Simulation summary

When Zr2RuCo (R-3m) is calculated with r2SCAN (remark: not the ground state), the magnetization M is 0.00 μB per atom.
We ran r2SCAN on Pb₄HgTe₅ (I4/mmm, No. 139) (-2% equibiaxial strain in (001)) and found that its N(E) within ~0.2 eV of EF is 0.280 states/eV per atom, its E_strained − E_unstrained is 9.409 meV/atom and its mean in-plane stress σ∥ (positive = tensile) is -1.929 GPa.
We ran SevenNet-l3i5 (machine-learned potential) on Tb₂O₂S (I4/mmm, No. 139) (remark: without LO-TO splitting) and found that its ω_max(Γ) is 543 cm-1.
When Co₆GaAl₅ (Cmmm, No. 65) (-0.5% equibiaxial strain in (001)) is calculated with r2SCAN, the atomic volume is 11.2 Å³/atom.
We ran PBEsol on TlNa2AgO2 (I4/mmm) and found that its mass density is 6.479 g/cm^3, its avg. NN distance rNN is 2.224 angstrom, its cell length a is 4.629 angstrom, its length of lattice vector c is 9.335 angstrom and its ⟨d⟩ from the Tl site to its 14 NNs is 3.194 angstrom.
We ran GFN1-xTB (tight binding) on Pt₇Ag (Fm3̄m, No. 225) (remark: without LO-TO splitting) and found that its ω_max(Γ) is 181 cm-1.
When Cd5BeSe4Te2 (P3m1) is calculated with r2SCAN, the atomic volume is 29.0 Å³/atom.
We ran r2SCAN on Ta7Nb (Pmmm) and found that its N(E) within ~0.2 eV of EF is 1.296 states/eV per atom.